reactant complex of the gas-phase protolysis Cu(dmap)2 + HN(CH3)2 → Cu(N(CH3)2)(dmap) + Hdmap, doublet; Hdmap: 1-dimethylamino-2-propanol, dmap: 1-dimethylamino-2-propoxide by PW6B95-D3(BJ)//ωB97X-D3(BJ) (remark: not checked against measurements) => 298 K enthalpy referenced to the isolated reactants -31.3 kJ/mol
H-terminated Si(001)-(2×1) under −3.0% biaxial strain, neutral S atom on Si's site, cell area 2.22 nm² by r2SCAN+rVV10 (remark: a carrier lies partly on the slab's underside; a state is metallic, and so sensitive to the k-mesh; its k-points omit Γ, so the gap may be too wide) => calculated gap of the thin slab with its surface states (with S in the top atomic layer, without that site's H) 0.03 eV
rhombohedral dibismuth tritelluride, Mo_i center by DD-RSH-CAM (remark: a lower state may be missing; spin-orbit coupling matters here, and is left out; less sure for a partly filled d or f shell; this method missed its lab check) => (+3/+1) CTL above the VBM 0.64 eV, (+3/+1) CTL below the CBM 0.06 eV
m-hafnium(IV) oxide, Ni_Hf center, charge state -2, 2 unpaired electrons, free-carrier scattering neglected, directionally averaged by r2SCAN + T-matrix and Boltzmann transport (remark: this method missed its lab check on dopants that give free carriers; the defect's scattering is probably a little low; leaves out scattering by the defect's spin or reorientation; the host's anharmonic force constants fit less well than usual) => defect concentration for a 10% reduction in lattice thermal conductivity at 300 K 6.2e+19 per cm³, defect concentration for a 50% reduction in lattice thermal conductivity at 300 K 9.3e+20 per cm³
zinc-blende Si0.5Ge0.5 (space group F-43m, cubic), Fe_Si center, an ordered alloy, charge -2, spin 2, about Td symmetry, nucleus: Ge with 4 Si at 2.40 Å, 9.09 Å from the atom with the most spin, mean of 12 alike by HSE06 (remark: the isotropic part lacks core polarization) => germanium-73 hyperfine tensor eigenvalue closest to zero 1.18 MHz, principal HFCC A(⁷³Ge), intermediate in magnitude 1.23 MHz, principal ⁷³Ge HFCC of greatest magnitude 1.23 MHz
a-La2O3, reaction La-O + H2 → La-H + H-O of one molecule with one La-O bond, for a single typical 2.31 Å bond, target La 5-fold coordinated by O, leaving O 4-fold by La at 98°, 103° and 124° to the bond by rev-vdW-DF2 on r2SCAN+rVV10 geometries (remark: the same calculation in r2SCAN+rVV10 missed its lab check on reaction energies; a learned potential made the glass; other bonds change too; the search is unsure in glasses with a metal; the attacked bond doesn't fully break) => reaction energy relative to the gas-phase molecule and the pristine glass (negative = exothermic) 0.54 eV
amorphous GaZnO_x (Ga/Zn = 2/1), O atom (bonded to 1 Ga and 2 Zn at 1.83 to 1.96 Å), defect-free, melt-quenched sample 7 by LAK on r2SCAN geometries (remark: such values missed their lab check; a learned potential made the glass) => oxygen-17 quadrupolar coupling C_Q 4.91 MHz
amorphous InGaO_x (In/Ga = 1/1), O atom (neighbours Ga at 1.88 Å (which has 4 O), In at 2.09 Å (6 O), In at 2.21 Å (4 O); 2.35 Å from the defect) at an O vacancy with one H 2.1 Å away (charge -1; as H on metal; the missing O was bonded to 1 In and 2 Ga; the metals nearest to the vacant site are Ga at 1.4 Å, In at 1.7 Å, Ga at 2.5 Å, Ga at 3.4 Å and Ga at 3.4 Å) by LAK ΔSCF on r2SCAN geometries (remark: not checked against measurements; a learned potential made the glass; the structure isn't a minimum in HSE06; metals trap two of the electrons, and in HSE06 such forms are almost never as stable as charge +1; without the cell's charged background, about 0.2 eV higher per unit of positive charge) => O 1s core-level binding energy shift relative to the O average in the defect-free film -0.93 eV
rs-ZnO with 8.33 cation% Li and 8.33 cation% Al, zero external stress, random alloy modelled by one Zn40Li4Al4O48 SQS by HSE06 on r2SCAN+rVV10 geometries (remark: not checked against measurements) => valence band offset relative to the wurtzite phase (anion-aligned) -0.17 eV, lowest unoccupied level relative to that of the wurtzite phase, aligned at the anions 0.40 eV
clean Mo(110), band of the C-H stretch of CH3 bonded to N (the higher in wavenumber of 2 such; 2 modes per cell) at the reacting site before the step NMe2* + H* → HNMe2 (earlier: HNMe2 dissociates at a bond to H), 1.1 nm² surface cell by r2SCAN+rVV10 (remark: such values missed their lab check in r2SCAN+rVV10) => intensity-weighted mean harmonic frequency 2981 cm-1, Morse-corrected vibrational frequency 2829 cm-1, harmonic frequency with H replaced by D 2188 cm-1
cubic Y2O3 (space group Ia-3), Ge on Y's site next to interstitial H, charge +1, spin 1/2, on the Y site with 6 O at a mean 2.28 Å, about C1 symmetry, nucleus: O with 1 Ge at 1.81 Å and 3 Y at 2.33 to 2.53 Å, 1.81 Å from the atom with the most spin by DD-PBE0 on HSE06 geometries (remark: this charge is never the stable one) => isotropic ¹⁷O HFCC -31.4 MHz, axial component of the ¹⁷O hyperfine tensor, (A∥ − A_iso)/2 -11.2 MHz, nuclear quadrupole coupling constant of ¹⁷O -5.80 MHz, spin density integrated over the atom's Voronoi cell 0.065 electrons
Ti at the Cu(111)/Al-terminated wurtzite AlN(0001) coincidence interface, one solute atom per 0.72 nm², with AlN strained -2.2% and -2.2% to fit a 13:9 surface-cell match at 13.9° rotation by PBEsol (remark: the same calculation in r2SCAN missed its lab check; an idealized interface, with no sites tried inside the AlN; the conductor would break within itself first) => ΔW_sep per solute atom (Rice-Wang), solute on the Cu fracture surface, negative for embrittlement 0.08 eV